Calculated properties

1. silica (P2_12_12_1), (001) in-plane biaxial strain of -0.5%: r2SCAN calculated band gap 6.2 eV [experiment: unstrained SiO2 (amorphous, fused silica): band gap 9.0 eV (298 K)]
2. Mg3SnPb2As3Sb3 (Cm), same cell size and shape as Cd3SnPb2As3Sb3: r2SCAN nearest-neighbor distance averaged over all atoms 2.689 angstrom, average distance from the Mg site to its 4 nearest neighbors 2.730 angstrom
3. Ga3Al4P6N (R3m): r2SCAN mass density 3.206 g/cm^3, nearest-neighbor distance averaged over all atoms 2.275 angstrom, lattice parameter a 3.782 angstrom, length of lattice vector c 64.83 angstrom, average distance from the N site to its 4 nearest neighbors 2.173 angstrom
4. Cs4RbAuO2S (P4/mmm): rSCAN (remark: doubtful: it includes the strain energy of another functional's geometry) formation enthalpy -1.1 eV atom⁻¹
5. B20 manganese monosilicide, P = 15 GPa: PBEsol+DMFT largest screened d-shell local moment in the paramagnetic phase 0.514 μ_B, maximum instantaneous local moment of a d shell 1.876 μ_B, quasiparticle mass renormalisation 1.644
6. Sc2Rh4TlAl (P4/mmm): PBEsol wavenumber of the lowest-lying optical phonon at the Brillouin zone centre (negative if imaginary) 106.5 cm-1
7. Ti2Nb2CrN5 (R-3m), ordering with R-3m symmetry, 43% of pairs unlike: MACE-MPA-0 (machine-learned potential) formation enthalpy -1.2 eV atom⁻¹
8. C3H5NTe2 (P-1): LDA volume per atom 13 Å³ per atom
9. CaCoNiGe2 (I-4m2), -3% biaxial strain in (001), no Poisson relaxation: r2SCAN net magnetization 0.2 μB per atom
10. Ba2PbTe3 (P-3m1), (0001) in-plane biaxial strain of +1%: TPSS harmonic average of the effective mass of holes over crystal directions 0.610 m_e
11. Hf2Ti2Al3 (P6/mmm), uniaxial [1-100] strain of +3%: PBEsol calculated band gap 0.0 eV
12. NpS (Fm-3m), +1.6% biaxial strain in the (001) plane: LDA net magnetization 1.9 μB per atom